First-principles data

## ordered Rb0.5K0.5C (space group Pnma), (010) surface, thickness t = 11.4 Å
HISS results
computed band gap Eg: 4.09 eV

## TiTaMo6 (space group P4/mmm)
GGA-PBEsol results
computed band gap Eg: 0.00 eV

## Cr3Rh4 (space group C2/m)
r²SCAN results
computed band gap Eg: 0.00 eV

## Nb3Cr (space group Fm-3m)
SOGGA results
computed band gap Eg: 0.00 eV